Calculations on a ZnCdSe (Zn content 18.75%)/Hg$_{0.25}$Zn$_{0.1875}$Cd$_{0.5625}$Se heterostructure, coherently strained to (001)-oriented InP with HSE06 + SOC yield an electron barrier from the first layer into the second of -0.304 eV, a hole barrier from the first layer into the second of -0.164 eV, a calculated first layer's gap of 1.46 eV and a calculated second layer's gap of 0.990 eV. With a dielectric-dependent hybrid + SOC, we obtain for β-Ga2O3/β-AlIn0.25Ga0.75O3 on β-AlIn0.25Ga0.75O3(001) an electron barrier from the first layer into the second of 0.517 eV, a calculated first layer's gap of 5.10 eV and a calculated second layer's gap of 5.75 eV. With HSE06 + SOC, we obtain for an InAlP (In content 75%)/InGaAs (In content 43.75%) heterostructure, coherently strained to (001)-oriented In$_{0.4375}$Ga$_{0.5625}$As an electron barrier from the first layer into the second of -0.611 eV, a hole barrier from the first layer into the second of -0.528 eV, a calculated first layer's gap of 1.85 eV and a calculated second layer's gap of 0.710 eV. Calculations on an InGaP (In content 12.5%)/InGaP (In content 50%) heterostructure, coherently strained to (001)-oriented In$_{0.125}$Ga$_{0.875}$P with HSE06 + SOC yield an electron barrier from the first layer into the second of -0.0618 eV, a hole barrier from the first layer into the second of -0.146 eV, a calculated first layer's gap of 2.19 eV and a calculated second layer's gap of 1.98 eV. With HSE06 + SOC, we obtain for a CdMgS (Cd content 75%)/MgSSe (Se content 93.75%) heterostructure, coherently strained to (001)-oriented InP an electron barrier from the first layer into the second of 0.946 eV, a hole barrier from the first layer into the second of 0.0619 eV, a calculated first layer's gap of 2.54 eV and a calculated second layer's gap of 3.54 eV. With a dielectric-dependent hybrid + SOC, we obtain for a β-Al$_{0.5}$In$_{0.5}$GaO$_3$/β-(Al$_{0.75}$In$_{0.25}$)$_2$O$_3$ heterostructure, coherently strained to (010)-oriented β-Al$_{0.5}$In$_{0.5}$GaO$_3$ an electron barrier from the first layer into the second of 0.855 eV, a calculated first layer's gap of 4.68 eV and a calculated second layer's gap of 5.94 eV. Calculations on a β-(Al$_{0.375}$Ga$_{0.625}$)$_2$O$_3$/β-AlIn$_{0.25}$Ga$_{0.75}$O$_3$ heterostructure, coherently strained to ($\bar{2}$01)-oriented β-Ga$_2$O$_3$ with a dielectric-dependent hybrid + SOC yield an electron barrier from the first layer into the second of 0.0738 eV, a calculated first layer's gap of 5.73 eV and a calculated second layer's gap of 5.75 eV. With a dielectric-dependent hybrid + SOC, we obtain for a β-(Al$_{0.625}$Ga$_{0.375}$)$_2$O$_3$/β-(Al$_{0.75}$Ga$_{0.25}$)$_2$O$_3$ heterostructure, coherently strained to (001)-oriented β-Al$_{0.5}$Ga$_{1.5}$O$_3$ an electron barrier from the first layer into the second of 0.159 eV, a calculated first layer's gap of 6.49 eV and a calculated second layer's gap of 6.75 eV. Calculations on a GaSb/In$_{0.5625}$Al$_{0.4375}$As$_{0.75}$Sb$_{0.25}$ heterostructure, coherently strained to (001)-oriented GaSb with HSE06 + SOC yield an electron barrier from the first layer into the second of -0.323 eV, a hole barrier from the first layer into the second of 0.549 eV, a calculated first layer's gap of 0.589 eV and a calculated second layer's gap of 0.816 eV. With HSE06 + SOC, we obtain for an InP/InAs heterostructure, coherently strained to (110)-oriented InAs an electron barrier from the first layer into the second of -0.267 eV, a hole barrier from the first layer into the second of -0.277 eV, a calculated first layer's gap of 0.844 eV and a calculated second layer's gap of 0.300 eV. In the lab, the interface of InP with InAs shows a conduction band offset of 0.5 eV (InP's edge is the higher). Calculations on a ZnCdSe (Zn content 37.5%)/Cd$_{0.4375}$Mg$_{0.5625}$S$_{0.4375}$Se$_{0.5625}$ heterostructure, coherently strained to (001)-oriented InP with HSE06 + SOC yield an electron barrier from the first layer into the second of 0.453 eV, a hole barrier from the first layer into the second of 0.663 eV, a calculated first layer's gap of 1.62 eV and a calculated second layer's gap of 2.73 eV. With HSE06 + SOC, we obtain for GaAs/In0.625Al0.125Ga0.25As0.5P0.5 on GaAs(001) an electron barrier from the first layer into the second of -0.0987 eV, a hole barrier from the first layer into the second of 0.128 eV, a calculated first layer's gap of 1.30 eV and a calculated second layer's gap of 1.33 eV. Calculations on an AlPSb (Sb content 31.25%)/GaPSb (Sb content 50%) heterostructure, coherently strained to (001)-oriented AlAs with HSE06 + SOC yield an electron barrier from the first layer into the second of 0.410 eV, a hole barrier from the first layer into the second of -0.576 eV, a calculated first layer's gap of 1.45 eV and a calculated second layer's gap of 1.28 eV. Calculations on a Hg$_{0.6875}$Cd$_{0.3125}$S$_{0.75}$Se$_{0.25}$/Hg$_{0.625}$Zn$_{0.25}$Mg$_{0.125}$Se heterostructure, coherently strained to (001)-oriented CdS$_{0.875}$Se$_{0.125}$ with HSE06 + SOC yield an electron barrier from the first layer into the second of 0.210 eV, a hole barrier from the first layer into the second of -0.230 eV, a calculated first layer's gap of 0.646 eV and a calculated second layer's gap of 0.627 eV. Calculations on a SiGe (Ge content 6.25%)/SiGe (Ge content 65.625%) heterostructure, coherently strained to (001)-oriented Si$_{0.5}$Ge$_{0.5}$ with HSE06 + SOC yield an electron barrier from the first layer into the second of 0.503 eV, a hole barrier from the first layer into the second of -0.401 eV, a calculated first layer's gap of 0.809 eV and a calculated second layer's gap of 0.911 eV. Calculations on an InAlAs (In content 87.5%)/AlAsSb (Sb content 31.25%) heterostructure, coherently strained to (001)-oriented InP with HSE06 + SOC yield an electron barrier from the first layer into the second of 0.785 eV, a hole barrier from the first layer into the second of 0.138 eV, a calculated first layer's gap of 0.600 eV and a calculated second layer's gap of 1.52 eV.